AlB₂N₃ [Cmc2₁] was studied in DFT-r2SCAN, where its electron effective mass equals 0.84 electron masses.

Within rev-vdW-DF2, PbSi₄C₂Ge₃ [R3m] (-1.2% biaxial strain in the (0001) plane) is found to have a computed band gap of 0.00 eV.

Within MACE-MPA-0 (machine-learned potential), Hg₂SeTe [P4̄m2] (-4.5% uniaxial strain along [001], other dimensions held) is found to have a lowest optical phonon at the zone centre (negative if imaginary) of 16.86 cm⁻¹.

RhAl [Pm3̄m] (on the lattice of RhIn) was studied in DFT-PBE, where its density of states within about 0.2 eV of the Fermi level equals 0.461 states/eV per atom, its Drude plasma energy (mean over directions) equals 4.304 eV and its resistivity times mean free path, ρλ (mean over directions) equals 17.88 10⁻¹⁶ Ω m².

Within DFT-PBE, SrSnSe2 [R-3m] (remark: without LO-TO splitting) is found to have a highest zone-center phonon of 143 cm⁻¹.

RuPdZnPb [P4mm] (-1.6% biaxial strain in the (001) plane) was studied in DFT-PBEsol, where its volume equals 15.9 Å³ per atom.

wurtzite CdTe [P63mc] (-2% biaxial strain in the (0001) plane) was studied in SevenNet-0 (machine-learned potential), where its energy relative to the unstrained cell equals 5.103 meV/atom and its mean in-plane stress, positive in tension equals -1.111 GPa.

Cs₂KYF₆ [Fm3̄m] was studied in DFT-r2SCAN, where its computed band gap equals 7.58 eV.

In the lab, CoAs (Pnma) shows a density of 8.22 g/cm³ (300 K). CoAs [P63/mmc] was studied in DFT-r2SCAN, where its lattice constant a equals 3.527 Å, its lattice constant c equals 4.985 Å, its density equals 8.277 g/cm³ and its mean distance to the nearest neighbour equals 2.388 Å.

Within PET-OMat-S (machine-learned potential), berlinite (AlPO₄) [P3₂21] (-4.5% uniaxial strain along [11-20]) is found to have an energy relative to the unstrained cell of 5.688 meV/atom and a uniaxial stress, positive in tension of -2.946 GPa.

Within DFT-PBEsol, InMnF4 [P-43m] (remark: not the ground state) is found to have a volume of 17.9 Å³ per atom.

Sn₄S₂SeTe [Pm] was studied in DFT (LDA), where its computed smallest direct gap equals 0.766 eV.